Computed values

r2SCAN+D3(BJ) gives SnCl4 in P2/c (+2.4% biaxial strain in the (001) plane, other dimensions held) a mean distance to the nearest neighbour of 2.399 Å, a shortest distance from Cl to its first shell of neighbours of 2.324 Å and a longest distance from Cl to its first shell of neighbours of 2.602 Å.

GGA-PBEsol predicts that Li2RhAl in F-43m (on the lattice of Li2RhGa) has a mean distance to the nearest neighbour of 2.561 Å and a mean distance from the Al site to its 8 nearest neighbours of 2.561 Å.

GGA-PBE gives Ag1 Al3 in #123 (biaxially strained by -3% in the (001) plane, cell otherwise fixed) a mean distance to the nearest neighbour of 2.802 Å, a shortest distance from Al to its first shell of neighbours of 2.802 Å and a longest distance from Al to its first shell of neighbours of 2.830 Å.

r²SCAN predicts that Ge1 Si3 W2 in #10 (applied [001]–[010] shear of +3.38%) has a mean distance to the nearest neighbour of 2.585 Å, a shortest distance from Ge to its first shell of neighbours of 2.632 Å and a longest distance from Ge to its first shell of neighbours of 2.726 Å.

GGA-PBE gives Hf1 O8 Ti2 V1 in #47 (applied [010]–[001] shear of +5.4%) a mean distance to the nearest neighbour of 1.973 Å, a shortest distance from Ti to its first shell of neighbours of 1.946 Å and a longest distance from Ti to its first shell of neighbours of 2.055 Å.

GGA-PBE predicts that Si3 Sn1 in #42 (constrained to the GeSi3 lattice) has a mean distance to the nearest neighbour of 2.348 Å and a mean distance from the Sn site to its 4 nearest neighbours of 2.511 Å.

GGA-PBE predicts that Au7 Cu3 in #5 (biaxially strained by +3% in the (100) plane, cell otherwise fixed) has a mean distance to the nearest neighbour of 2.796 Å, a shortest distance from Cu to its first shell of neighbours of 2.758 Å and a longest distance from Cu to its first shell of neighbours of 3.052 Å.

GGA-PBEsol predicts that lanthanum aluminium oxide in #221 (constrained to the LaCrO3 lattice) has a mean distance to the nearest neighbour of 2.085 Å and a mean distance from the Al site to its 6 nearest neighbours of 1.925 Å.

GGA-PBEsol gives Fe1 Ni3 in #166 (under uniaxial strain of -3.6% in the [0001] direction, other dimensions fixed) a mean distance to the nearest neighbour of 2.406 Å, a shortest distance from Fe to its first shell of neighbours of 2.406 Å and a longest distance from Fe to its first shell of neighbours of 2.460 Å.

r²SCAN gives AgCu4Al5 in C2/m (+3.6% uniaxial strain along [010], other dimensions held) a mean distance to the nearest neighbour of 2.494 Å, a shortest distance from Ag to its first shell of neighbours of 2.651 Å and a longest distance from Ag to its first shell of neighbours of 2.756 Å.

GGA-PBE gives Ge1 O16 Si1 Zr6 in #5 (constrained to the Zr6TiGeO16 lattice) a mean distance to the nearest neighbour of 1.935 Å and a mean distance from the Si site to its 4 nearest neighbours of 1.684 Å.

PBE+D3(BJ) predicts that Ga2TeSe in R3m has a mean distance to the nearest neighbour of 2.513 Å, a lattice constant a of 3.937 Å, a lattice constant c of 24.15 Å and a mean distance from the Ga site to its 4 nearest neighbours of 2.548 Å.

GGA-PBEsol predicts that Co1 S4 Sn2 Zn1 in #123 (constrained to the Pb2CoZnS4 lattice) has a mean distance to the nearest neighbour of 2.355 Å and a mean distance from the Sn site to its 8 nearest neighbours of 3.074 Å.

rev-vdW-DF2 predicts that Ge2 Sb1 Sc1 Te5 in #156 (applied [11-20]–[0001] shear of +2.25%) has a mean distance to the nearest neighbour of 2.922 Å, a shortest distance from Ge to its first shell of neighbours of 2.899 Å and a longest distance from Ge to its first shell of neighbours of 3.118 Å.

GGA-PBEsol predicts that 27R-carborundum in #160 (under uniaxial strain of +1.6% in the [11-20] direction, other dimensions fixed) has a mean distance to the nearest neighbour of 1.890 Å, a shortest distance from C to its first shell of neighbours of 1.889 Å and a longest distance from C to its first shell of neighbours of 1.901 Å.

GGA-PBEsol predicts that brannerite-type MnV2O6 in C2/m (-3% biaxial strain in the (010) plane, other dimensions held) has a mean distance to the nearest neighbour of 1.754 Å, a shortest distance from Mn to its first shell of neighbours of 1.914 Å and a longest distance from Mn to its first shell of neighbours of 2.153 Å.